{"formula": "C1 O1 Sc2", "sg": "No. 166", "xc": "GGA-PBE", "remark": "doubtful", "density of states within about 0.2 eV of the Fermi level [states/eV per atom]": 0.069}
{"formula": "Zr2InB", "sg": "P63/mmc", "case": "+4.5% shear strain between [11-20] and [1-100]", "xc": "rSCAN", "density of states within about 0.2 eV of the Fermi level [states/eV per atom]": 0.597}